Cu2KNaTe2 (space group P-3m1, trigonal) | optB88-vdW | elastic constant C33 35.84 GPa | elastic constant C44 15.65 GPa | Poisson's ratio (Hill average) 0.258 | longitudinal speed of sound in a polycrystal 3.687 km/s | transverse speed of sound in a polycrystal 2.107 km/s | elastic Debye temperature 235.5 K
Al5W (space group P6322, hexagonal) | PET-OMat-S (machine-learned potential) | energy of formation -0.15 eV per atom